Calculations on tin germanide (SnGe) (#186) with LDA yield a total-energy difference E − E_P2/c of -66.18 meV/atom.

Calculations on SiSn (P63mc) with optB88-vdW (remark: doubtful: it includes the strain energy of another functional's geometry) yield a total-energy difference E − E_P2/c of -142.8 meV/atom.